{"formula": "tetragonal Au4Cu5Pd", "sg": "P4/mmm, no. 123", "xc": "r²SCAN", "average imaginary part of the interband relative permittivity (800–2500 nm)": 22}
{"formula": "trigonal IrO6PtZn", "sg": "P-31c, no. 163", "xc": "r²SCAN", "electron mass m* in the basal (ab) plane [m0]": 5.6, "electron effective mass along c [m0]": 7.8}
{"formula": "tetragonal BaCa2RhSr", "sg": "P4/mmm, no. 123", "xc": "r²SCAN", "width of the hyperbolic frequency range [eV]": 0.00, "average imaginary part of the interband relative permittivity (800–2500 nm)": 21}
{"formula": "ZrTi4Se8", "sg": "R-3m", "xc": "r²SCAN", "zirconium 4d occupation number per atom": 2.9, "titanium 3d occupation number per atom": 2.8, "normalized first moment of the occupied Ti 3d projected density of states about E_F [eV]": -2.80, "selenium 4p occupation number per atom": 4.6, "normalized first moment of the occupied Se 4p projected density of states about E_F [eV]": -3.73}
{"formula": "Sr2Ga2Al", "sg": "C2/m", "xc": "r²SCAN", "mean atoms-in-molecules (AIM) charge on Sr [e]": 1.33, "mean atoms-in-molecules (AIM) charge on Ga [e]": -1.52, "mean atoms-in-molecules (AIM) charge on Al [e]": 0.38}
{"formula": "hexagonal KO9Si3Ta", "sg": "P-6c2, no. 188", "xc": "r²SCAN", "ab-plane hole mass [m0]": 7.3, "hole effective mass along the c axis [m0]": 1.1}
{"formula": "orthorhombic MoO36W11", "sg": "Pmmm, no. 47", "xc": "r²SCAN", "bandgap pressure coefficient α_P [meV/GPa]": 8.0, "calculated bandgap volume deformation potential α_V [eV]": -1.52, "bulk modulus B [GPa]": 191}
{"formula": "monoclinic AgAl", "sg": "P21/m, no. 11", "xc": "r²SCAN", "interband part of Im ε(ω) at a photon energy of 0.5 eV": 62, "interband part of Im ε(ω) at a photon energy of 0.75 eV": 45, "interband part of Im ε(ω) at a photon energy of 1 eV": 40, "interband part of Im ε(ω) at a photon energy of 1.25 eV": 41, "interband part of Im ε(ω) at a photon energy of 1.5 eV": 34, "interband part of Im ε(ω) at a photon energy of 2 eV": 29}
{"formula": "rhombohedral CaMnO24Sr7Ti7", "sg": "R3m, no. 160", "xc": "r2SCAN+U", "ab-plane hole mass [m0]": 1.9, "hole effective mass along the c axis [m0]": 1.9}
{"formula": "tetragonal CaPd2Zn2", "sg": "I4/mmm, no. 139", "xc": "r²SCAN", "Zn–Zn nearest-neighbor distance [angstrom]": 2.45, "Pd–Zn nearest-neighbor distance [angstrom]": 2.50, "Ca–Zn nearest-neighbor distance [angstrom]": 3.23}
{"formula": "orthorhombic InNaO3Rb2", "sg": "Cmme, no. 67", "xc": "r²SCAN", "formation energy per atom [eV/atom]": -1.55}
{"formula": "orthorhombic In4Pt4Sc3", "sg": "Immm, no. 71", "xc": "r²SCAN", "scandium 3d occupation number per atom": 1.7, "normalized first moment of the occupied Sc 3d projected density of states about E_F [eV]": -2.44, "platinum 5d occupation number per atom": 9.0, "normalized first moment of the occupied Pt 5d projected density of states about E_F [eV]": -3.55, "indium 5s occupation number per atom": 1.2, "normalized first moment of the occupied In 5s projected density of states about E_F [eV]": -6.09}
{"formula": "tetragonal Ba3CoFN2", "sg": "P4/mmm, no. 123", "xc": "r2SCAN + SOC", "Co orbital moment for magnetization along the c axis [Bohr magnetons]": 0.078, "N orbital moment for magnetization along the c axis [Bohr magnetons]": -0.003, "orbital contribution to the Co magnetic moment with spins oriented along the a axis [Bohr magnetons]": 0.066, "orbital contribution to the N magnetic moment with spins oriented along the a axis [Bohr magnetons]": 0.001}
{"formula": "tetragonal InLa2NSr", "sg": "P4/mmm, no. 123", "xc": "r2SCAN+rVV10", "real part of the dielectric function at 633 nm": 3.1, "imaginary part of the relative permittivity at 633 nm": 19}
{"formula": "MnHAsO4·H2O", "sg": "P21", "xc": "r2SCAN+U+rVV10", "effective hole mass in the layer plane [m0]": 1.9, "density of states effective mass of holes [m0]": 4.5, "N_v at 300 K [per cm³]": 2.4e+20, "ΔE to next VB (same spin) [eV]": 0.00, "magnitude of the VBM offset between spin channels [eV]": 0.05}
{"formula": "orthorhombic Ga3LaSc", "sg": "Cmcm, no. 63", "xc": "r²SCAN", "calculated E_gap [eV]": 0.00}
{"formula": "monoclinic CFe2Ge2LaZr", "sg": "Cm, no. 8", "xc": "r²SCAN", "D(E_F) [per eV per atom]": 0.39}
{"formula": "monoclinic Pd3PtSr6", "sg": "P21/m, no. 11", "xc": "r²SCAN", "Sr 4d partial density of states at the Fermi level per eV per Sr atom": 0.39, "Pd 4d partial density of states at the Fermi level per eV per Pd atom": 0.071, "Pt 5d partial density of states at the Fermi level per eV per Pt atom": 0.090}
{"formula": "monoclinic Au2Ba2In", "sg": "C2/c, no. 15", "xc": "r²SCAN", "CIE L*": 82, "CIE 1976 a* coordinate": -1, "color parameter b*": 12, "C*_ab": 12}
{"formula": "tetragonal CMgMnRh2", "sg": "P4/mmm, no. 123", "xc": "r²SCAN", "D(E_F) [per eV per atom]": 0.44}
{"formula": "orthorhombic HfPr2S5", "sg": "Pnma, no. 62", "xc": "r2SCAN shifted to the HSE06 gap", "refractive index at 589 nm for light polarized along a": 2.98, "refractive index n_b at 589 nm": 3.07, "index of refraction for c-polarized light (589 nm)": 2.96}
{"formula": "PuAgCd", "sg": "P-6m2", "xc": "r²SCAN", "formation energy per atom [eV/atom]": -0.22}
{"formula": "monoclinic GaI6U", "sg": "C2/m, no. 12", "xc": "r2SCAN+rVV10", "electron effective mass along c [m0]": 0.73, "m_e* along b [m0]": 9.1, "m_e* (⊥ bc) [m0]": 10}
{"formula": "monoclinic Ag2In3Sn4", "sg": "C2/m, no. 12", "xc": "r²SCAN", "interband part of Im ε(ω) at a photon energy of 0.5 eV": 157, "interband part of Im ε(ω) at a photon energy of 0.75 eV": 116, "interband part of Im ε(ω) at a photon energy of 1 eV": 76, "interband part of Im ε(ω) at a photon energy of 1.25 eV": 48, "interband part of Im ε(ω) at a photon energy of 1.5 eV": 32, "interband part of Im ε(ω) at a photon energy of 2 eV": 21}